DFT results

* Ba3SiS (Pm-3m): HSE06 with spin-orbit coupling HSE06 band gap including spin–orbit coupling 0.00 eV, E_inv (HSE06, negative for inverted bands) -0.06 eV
* Na2BaPb (#59): HSE06 with spin-orbit coupling HSE06 band gap including spin–orbit coupling 0.00 eV, E_inv (HSE06, negative for inverted bands) -0.13 eV, topological gap (HSE06) 0.00 eV
* PbSnBr2 (R-3m): HSE06 with spin-orbit coupling HSE06 band gap including spin–orbit coupling 0.36 eV, topological gap (HSE06) 0.36 eV
* KAuCdPo2 (#119): HSE06 with spin-orbit coupling HSE06 band gap including spin–orbit coupling 0.00 eV, topological gap (HSE06) 0.00 eV
* Cs2PdAt6 (I4/mmm): HSE06 with spin-orbit coupling HSE06 band gap including spin–orbit coupling 0.17 eV, E_inv (HSE06, negative for inverted bands) 0.73 eV, topological gap (HSE06) 0.00 eV
* CaBiBr2 (#164): HSE06 with spin-orbit coupling HSE06 band gap including spin–orbit coupling 0.00 eV, topological gap (HSE06) 0.00 eV
* zincblende HgO: HSE06 with spin-orbit coupling HSE06 band gap including spin–orbit coupling 0.15 eV, E_inv (HSE06, negative for inverted bands) -1.09 eV
* Sn2I (#164): HSE06 with spin-orbit coupling HSE06 band gap including spin–orbit coupling 0.00 eV, E_inv (HSE06, negative for inverted bands) -0.20 eV, topological gap (HSE06) 0.00 eV
* Li2PdAt6 (#162): HSE06 with spin-orbit coupling HSE06 band gap including spin–orbit coupling 0.00 eV, E_inv (HSE06, negative for inverted bands) -0.40 eV, topological gap (HSE06) 0.00 eV
* SnPo (#62): HSE06 with spin-orbit coupling HSE06 band gap including spin–orbit coupling 0.00 eV, E_inv (HSE06, negative for inverted bands) 0.22 eV, topological gap (HSE06) 0.00 eV
* BaTl2Bi2S2 (R-3m): HSE06 with spin-orbit coupling HSE06 band gap including spin–orbit coupling 0.00 eV, topological gap (HSE06) 0.00 eV
* AuTl2As (Cmcm): HSE06 with spin-orbit coupling HSE06 band gap including spin–orbit coupling 0.00 eV, E_inv (HSE06, negative for inverted bands) -0.66 eV, topological gap (HSE06) 0.00 eV